r2SCAN run on rhombohedral Zn7S4Te3 in R3m, No. 160 finished: cell volume per atom = 23.3 Å3/atom
PBEsol run on orthorhombic Al2Ga2P2AsSb in Pmm2, No. 25 finished: cell volume per atom = 22.9 Å3/atom